When RhGeO4 [I41md] is calculated with r²SCAN, the average net Bader charge per Rh atom is 1.71 e, the average net Bader charge per Ge atom is 2.56 e and the average net Bader charge per O atom is -1.07 e.
When Sn2NiSc3 [Pnma] is calculated with r²SCAN, the average net Bader charge per Sc atom is 1.43 e, the average net Bader charge per Ni atom is -1.05 e and the average net Bader charge per Sn atom is -1.62 e.
When KSeO2F [P21/m] is calculated with r²SCAN, the average net Bader charge per K atom is 0.90 e, the average net Bader charge per Se atom is 2.06 e, the average net Bader charge per O atom is -1.13 e and the average net Bader charge per F atom is -0.70 e.
We ran r2SCAN+rVV10 on K2As [R-3m] and found that its average net Bader charge per K atom is 0.72 e and its average net Bader charge per As atom is -1.44 e.
When AlSr2SbSe5 [Cmc21] is calculated with r2SCAN+rVV10, the average net Bader charge per Sr atom is 1.53 e, the average net Bader charge per Al atom is 2.20 e, the average net Bader charge per Sb atom is 1.05 e and the average net Bader charge per Se atom is -1.26 e.
We ran r²SCAN on Hf2IrGa3 [Cm] and found that its average net Bader charge per Hf atom is 1.58 e, its average net Bader charge per Ir atom is -1.93 e and its average net Bader charge per Ga atom is -0.41 e.
When InCsO [Cmce] is calculated with r2SCAN+rVV10, the average net Bader charge per Cs atom is 0.77 e, the average net Bader charge per In atom is 0.56 e and the average net Bader charge per O atom is -1.33 e.
We ran r²SCAN on In3CuSc4 [P4/mmm] and found that its average net Bader charge per Sc atom is 1.35 e, its average net Bader charge per Cu atom is -1.58 e and its average net Bader charge per In atom is -1.27 e.
When Au3Ag2Ba [Cmcm] is calculated with r²SCAN, the average net Bader charge per Ba atom is 1.41 e, the average net Bader charge per Ag atom is 0.04 e and the average net Bader charge per Au atom is -0.50 e.
We ran r²SCAN on AlAg4Mg5 [P4/mmm] and found that its average net Bader charge per Mg atom is 1.55 e, its average net Bader charge per Ag atom is -1.58 e and its average net Bader charge per Al atom is -1.42 e.
When Sn9La2Sr [P4/mmm] is calculated with r²SCAN, the average net Bader charge per Sr atom is 1.28 e, the average net Bader charge per La atom is 1.34 e and the average net Bader charge per Sn atom is -0.44 e.
We ran r²SCAN on AgP2 [P21/c] and found that its average net Bader charge per Ag atom is 0.22 e and its average net Bader charge per P atom is -0.11 e.